binary-encounter-Bethe (BEB) theory on Hartree-Fock orbitals with an ωB97M-V threshold run on gaseous P(NH2)(NHtBu)2, name: aminobis(tert-butylamino)phosphine (remark: this method missed its lab check) finished: peak value of the total electron ionisation cross-section Q_ion = 31.2 Å²
binary-encounter-Bethe (BEB) theory on G0W0 levels//ωB97X-D3(BJ) run on gaseous GeHFCl2, name: dichlorofluorogermane (remark: this method missed its lab check) finished: peak value of the total electron ionisation cross-section Q_ion = 10.6 Å²
binary-encounter-Bethe (BEB) theory on Hartree-Fock orbitals with an ωB97M-V threshold run on gaseous SnCl3(hfac), name: trichloro(hexafluoroacetylacetonato)tin (remark: this method missed its lab check) finished: peak value of the total electron ionisation cross-section Q_ion = 25.3 Å²
binary-encounter-Bethe (BEB) theory on Hartree-Fock orbitals with an ωB97M-V threshold run on gaseous GeCl3(NCO), name: trichloro(isocyanato)germane (remark: this method missed its lab check) finished: peak value of the total electron ionisation cross-section Q_ion = 14.7 Å²
binary-encounter-Bethe (BEB) theory on G0W0 levels//ωB97X-D3(BJ) run on gaseous InMe(NHtBu), name: (tert-butylamido)(methyl)indium (remark: this method missed its lab check) finished: peak value of the total electron ionisation cross-section Q_ion = 22.8 Å²
binary-encounter-Bethe (BEB) theory on G0W0 levels//ωB97X-D3(BJ) run on gaseous tBu, name: tert-butyl radical (remark: this method missed its lab check) finished: peak value of the total electron ionisation cross-section Q_ion = 12.0 Å²
binary-encounter-Bethe (BEB) theory on Hartree-Fock orbitals with an ωB97M-V threshold run on gaseous TeCl(NMe2), name: chloro(dimethylamido)tellurium (remark: this method missed its lab check) finished: peak value of the total electron ionisation cross-section Q_ion = 15.5 Å²